Computed values

DFT-PBEsol gives Al1 C1 In1 Te1 [R3m, rhombohedral] a C13 of 23.61 GPa, a C33 of 97.51 GPa and a C44 of 14.86 GPa.
DFT-PBE gives In1 O4 Sc1 Zn1 [R3m, rhombohedral] a C13 of 84.46 GPa, a C33 of 211.2 GPa, a C44 of 50.73 GPa, a νH of 0.337, an aggregate compressional wave velocity VP of 6.345 km s⁻¹ and a polycrystalline transverse sound velocity of 3.145 km s⁻¹.
DFT (LDA) gives Al1 As3 Ga4 P2 [R3m, rhombohedral] a C13 of 39.31 GPa, a C33 of 162.4 GPa, a C44 of 42.32 GPa, a νH of 0.252, a HV (empirical estimate) of 7.266 GPa and an aggregate compressional wave velocity VP of 5.586 km s⁻¹.
PBE+D3(BJ) gives Zr2N2ClBr [R3m] a C13 of 16.47 GPa, a C33 of 45.90 GPa, a C44 of 9.79 GPa and a νH of 0.298.
DFT-PBEsol predicts that Mo1 Ni1 [P4/mmm, tetragonal] has a C13 of 215.9 GPa, a C33 of 335.0 GPa, a C44 of 157.3 GPa, a νH of 0.328, an aggregate compressional wave velocity VP of 6.271 km s⁻¹ and a polycrystalline transverse sound velocity of 3.174 km s⁻¹.
PBE+D3(BJ) predicts that Cl6 Sc1 Y1 [R3, rhombohedral] has a C13 of 4.38 GPa, a C33 of 21.24 GPa, a C44 of 4.87 GPa and a νH of 0.292.
DFT (LDA) predicts that As1 P3 [R-3m, rhombohedral] has a C13 of 35.45 GPa, a C33 of 65.92 GPa and a C44 of 75.32 GPa.
DFT-PBEsol predicts that Al1 N2 W1 [P3m1, trigonal] has a C13 of 161.6 GPa, a C33 of 581.2 GPa, a C44 of 71.10 GPa, a νH of 0.321, an aggregate compressional wave velocity VP of 6.620 km s⁻¹ and a polycrystalline transverse sound velocity of 3.399 km s⁻¹.
PBE+D3(BJ) gives Bi1 Br6 Sb1 [R3, rhombohedral] a C13 of 5.18 GPa, a C33 of 16.38 GPa and a C44 of 4.88 GPa.
r2SCAN+rVV10 predicts that WMoSe2Te2 [P-6m2] has a C13 of 10.89 GPa, a C33 of 45.27 GPa, a C44 of 16.57 GPa and a νH of 0.204.
DFT-PBE gives Ga1 Li1 S2 [R3m, rhombohedral] a C13 of 16.78 GPa, a C33 of 54.81 GPa and a C44 of 13.08 GPa.
DFT-PBE predicts that TiSi3C4 [P3m1] has a C13 of 77.86 GPa, a C33 of 436.1 GPa and a C44 of 46.36 GPa.
DFT-PBE predicts that Al1 Ru2 Ta1 [P4/mmm, tetragonal] has a C13 of 139.2 GPa, a C33 of 419.0 GPa, a C44 of 108.5 GPa, a νH of 0.277, an aggregate compressional wave velocity VP of 5.828 km s⁻¹ and a polycrystalline transverse sound velocity of 3.237 km s⁻¹.
PBE+D4 gives InGaSe3 [R3m] a C13 of 16.81 GPa, a C33 of 50.62 GPa, a C44 of 10.05 GPa and a νH of 0.295.
DFT-PBEsol predicts that Mo1 N2 Ti1 [P-6m2, hexagonal] has a C13 of 147.4 GPa, a C33 of 767.7 GPa and a C44 of 223.4 GPa.
DFT-PBEsol gives Bi1 Li2 Nb1 O6 [R-3, rhombohedral] a C13 of 93.35 GPa, a C33 of 206.9 GPa, a C44 of 90.14 GPa, a νH of 0.248, an aggregate compressional wave velocity VP of 6.149 km s⁻¹ and a polycrystalline transverse sound velocity of 3.558 km s⁻¹.
DFT-PBEsol predicts that Co3 Fe2 Ga1 [P4/mmm, tetragonal] has a C13 of 168.5 GPa, a C33 of 293.7 GPa, a C44 of 139.6 GPa and a largest local magnetic moment (spin contribution) of 2.748 μ_B.
DFT-PBE gives SnSiC2 [P63mc] a C13 of 57.17 GPa, a C33 of 387.3 GPa and a C44 of 97.90 GPa.
DFT-PBE predicts that Ge2 Pt3 Si1 Ti3 [P3m1, trigonal] has a C13 of 101.2 GPa, a C33 of 266.3 GPa and a C44 of 54.64 GPa.
DFT (LDA) predicts that Cd1 Pb1 S1 Se1 [R3m, rhombohedral] has a C13 of 45.63 GPa, a C33 of 124.5 GPa, a C44 of 19.88 GPa, a νH of 0.350, an aggregate compressional wave velocity VP of 3.528 km s⁻¹ and a polycrystalline transverse sound velocity of 1.694 km s⁻¹.
DFT-PBEsol gives ordered Mg0.5Zn0.5Se [P3m1, trigonal] a C13 of 37.27 GPa, a C33 of 97.97 GPa, a C44 of 15.42 GPa, a νH of 0.345, an aggregate compressional wave velocity VP of 4.372 km s⁻¹ and a polycrystalline transverse sound velocity of 2.129 km s⁻¹.